First-principles data

c-Si, H interstitial complexed with Se on a lattice site, charge +1, C3v symmetry, local vibrational mode: the highest of 2, mainly a stretch of Si-H
functional: RPBE at r²SCAN's lattice
harmonic wavenumber for a supercell of 64 lattice sites with single-k-point sampling: 1836 cm⁻¹